Simulation summary

crystal & symmetry & method & ΔH$_{f}$ [eV per atom] \\
\hline
RbTlCu2Se2 & Cmcm & r2SCAN+rVV10 & -0.5 \\
LiTb$_{2}$CuO$_{2}$Se$_{2}$ & P-4m2 & r²SCAN & -2.4 \\
Mn$_{3}$Rh$_{2}$Se$_{8}$ & C2/m & r²SCAN & -0.6 \\
MnAl2Sb2(PO4)6 & P21/c & r2SCAN+U & -2.5 \\